{"compound": "4H-SiC", "space_group": "P63mc", "system": "Be on Si's site next to Ge on Si's site, 4H polytype, charge -1, spin 1/2, on the hexagonal site of Si and the hexagonal site of Si, about C1 symmetry, nucleus: Si with 4 C at 1.85 to 1.90 Å, 1.85 Å from the atom with the most spin, mean of 2 alike", "method": "HSE06", "remark": "the isotropic part lacks core polarization", "smallest-magnitude principal value of the ²⁹Si hyperfine tensor [MHz]": 24.3, "²⁹Si A-tensor principal component of second-largest magnitude [MHz]": 24.6, "largest-magnitude principal component of A(²⁹Si) [MHz]": 26.2}